According to r²SCAN, intermetallic ZrPd₂Pt (P4/mmm) has a states at Fermi level with spin-orbit coupling of 0.18 per eV per atom. According to r²SCAN, intermetallic In₅Ga₂Sn (P1̄) has an elastic constant (C24) of 1.7 GPa, an elastic constant (C25) of 7.1 GPa, an elastic constant (C26) of -1.2 GPa, an elastic constant (C34) of 1.0 GPa, an elastic constant (C35) of -0.9 GPa and an elastic constant (C36) of 4.1 GPa. At the r²SCAN level, lithium tantalum hydride (LiTaH₄) (P4/mmm) shows a width of hyperbolic range of 0.00 eV and a mean interband ε2 from 800 to 2500 nm of 15. According to r²SCAN, RaXe₅F₂₂As₂ (Fmmm) has an energy above hull of 0.0 meV/atom, a cohesive energy of 2.57 eV/atom, a density of 4.23 g/cm³ and a formation energy with spin-orbit coupling of -1.695 eV/atom. According to r²SCAN+rVV10, Rb2Na3InI6 (C2/m) has an energy above hull of 28 meV/atom, a cohesive energy of 2.73 eV/atom, a density of 3.96 g/cm³ and a formation energy with spin-orbit coupling of -1.351 eV/atom. At the r²SCAN level, LaPdSi3 (P2/m) shows a field gradient Vzz (La) of 2.32 ×10²¹ V/m², a field gradient's asymmetry (La) of 0.98, a quadrupole coupling size (La) of 11.6 MHz, a highest NQR line (La) of 2.22 MHz, a field gradient Vzz (Pd) of -4.84 ×10²¹ V/m² and a field gradient's asymmetry (Pd) of 0.29. At the r²SCAN level, RbLi₃N₄O₁₂ (R32) shows a mean electron effective mass of 3.40 electron masses. At the r²SCAN level, BaRb₄Ge₃O₉ (C2) shows an energy above hull of 0.0 meV/atom, a cohesive energy of 4.57 eV/atom and a density of 4.46 g/cm³. According to r²SCAN, intermetallic Y₂PdIn (P4/mmm) has a volume of 24.1 Å³ per atom. According to r²SCAN, intermetallic Dy₃Ni₆Ga₂ (Im3̄m) has an absorption of a small sphere in water (400 to 700 nm) of 18 μm²/μm³ and an absorption of a small sphere in water (700 to 1350 nm) of 4.1 μm²/μm³. According to r²SCAN+rVV10, titanium tritelluride (P2₁/m) has an elastic constant (C46) of 0.2 GPa. At the HSE level, sodium lithium nickel hydride (NaLiNiH₄) (I4mm) shows a calculated band gap of 1.34 eV. According to r²SCAN+rVV10, Sn₄GeSe₆ (Cc) has a hole mass (along a) of 0.18 m_e, a hole mass (normal to the ab plane) of 1.6 m_e and a hole mass (along b) of 3.7 m_e. According to r²SCAN, intermetallic MoRh₂Cu (I4/mmm) has a formation energy of -0.14 eV per atom. According to r²SCAN, strontium rhodium tin oxide (Sr₂RhSnO₆) (P2₁/c) has a Neel temperature of 21 K, a mean field temperature of 30 K, a Curie Weiss temperature of 22 K, a magnon bandwidth of 22 meV, a fastest magnon speed of 4.2 km/s and a slowest magnon speed of 1.4 km/s. According to r²SCAN, intermetallic Mg₄RhAg₂ (R3̄m) has a mean Bader charge (Mg) of 1.51 e, a mean Bader charge (Rh) of -2.06 e and a mean Bader charge (Ag) of -1.98 e.